Computed values

## trigonal KPtO₆I (#149), -0.75% (112̄0) biaxial strain
SCAN+rVV10 results
V/N: 15.1 Å³/atom

## monoclinic BaSiP₂O₈ (#12), at a pressure of 1.5 GPa
BEEF-vdW results
V/N: 12.7 Å³/atom